We ran r2SCAN+rVV10 on RbSr3N8 in P4/nmm and found that its ρ is 3.92 g/cc, its energy relative to the most stable decomposition products is 42 meV per atom, its cohesive energy is 4.32 eV atom⁻¹ and its density of states at the Fermi level is 0.27 per eV per atom.
We ran DFT-r2SCAN on Pd9Au2Hg2InSb2 in Cmmm and found that its ρ is 12.29 g/cc, its cohesive energy is 3.60 eV atom⁻¹ and its density of states at the Fermi level is 0.24 per eV per atom.
When NaNb2O4 in Pnnm is calculated with DFT-r2SCAN, the ρ is 5.10 g/cc, the energy relative to the most stable decomposition products is 85 meV per atom, the cohesive energy is 6.17 eV atom⁻¹ and the density of states at the Fermi level is 0.45 per eV per atom.
When Ta8CuAu3 in Pmmm is calculated with DFT-r2SCAN, the ρ is 16.95 g/cc, the energy relative to the most stable decomposition products is 32 meV per atom and the density of states at the Fermi level is 0.56 per eV per atom.
We ran r2SCAN+U on Ni2Fe3RhO8 in C2/m and found that its ρ is 5.83 g/cc and its energy relative to the most stable decomposition products is -8 meV per atom.
When ScMoGe in Pnma is calculated with DFT-r2SCAN, the ρ is 6.77 g/cc, the cohesive energy is 5.12 eV atom⁻¹ and the density of states at the Fermi level is 0.45 per eV per atom.
When BaLu2Sn2Se in Pmmn is calculated with r2SCAN+rVV10, the ρ is 7.81 g/cc, the energy relative to the most stable decomposition products is 77 meV per atom, the cohesive energy is 4.71 eV atom⁻¹ and the density of states at the Fermi level is 0.35 per eV per atom.
When TiGa2Al2 in Cmcm is calculated with DFT-r2SCAN, the ρ is 5.08 g/cc, the energy relative to the most stable decomposition products is 99 meV per atom, the cohesive energy is 3.76 eV atom⁻¹ and the density of states at the Fermi level is 0.38 per eV per atom.
When Si34B2C35O in Pmm2 is calculated with DFT-r2SCAN, the ρ is 3.20 g/cc, the energy relative to the most stable decomposition products is 26 meV per atom and the cohesive energy is 6.44 eV atom⁻¹.
When Na4Pd7Ga6 in Im-3m is calculated with DFT-r2SCAN, the ρ is 7.24 g/cc, the energy relative to the most stable decomposition products is 85 meV per atom, the cohesive energy is 3.38 eV atom⁻¹ and the density of states at the Fermi level is 0.29 per eV per atom.
When CuSc12Ti12N20 in Pm (spin-unpolarized) is calculated with DFT-r2SCAN, the ρ is 4.74 g/cc, the cohesive energy is 6.34 eV atom⁻¹ and the density of states at the Fermi level is 0.386 per eV per atom.
We ran r2SCAN+rVV10 on Ca2Ni3 in P-3m1 and found that its ρ is 3.88 g/cc, its energy relative to the most stable decomposition products is 43 meV per atom, its cohesive energy is 3.89 eV atom⁻¹ and its density of states at the Fermi level is 0.70 per eV per atom.
We ran DFT-r2SCAN on NaCa5Nb6O19 in Cmc2_1 and found that its ρ is 4.63 g/cc, its energy relative to the most stable decomposition products is 45 meV per atom, its cohesive energy is 6.40 eV atom⁻¹ and its density of states at the Fermi level is 0.16 per eV per atom.
When Mo2AlB2 in Pmmn is calculated with DFT-r2SCAN, the ρ is 7.23 g/cc, the cohesive energy is 5.92 eV atom⁻¹ and the density of states at the Fermi level is 0.278 per eV per atom.
We ran DFT-r2SCAN on Zr3Ta2C2N2 in P-3m1 and found that its ρ is 9.84 g/cc, its energy relative to the most stable decomposition products is 22 meV per atom, its cohesive energy is 7.75 eV atom⁻¹ and its density of states at the Fermi level is 0.35 per eV per atom.
When Rh6Au2Zn6Te in P-4m2 is calculated with DFT-r2SCAN, the ρ is 11.19 g/cc, the cohesive energy is 3.67 eV atom⁻¹ and the density of states at the Fermi level is 0.421 per eV per atom.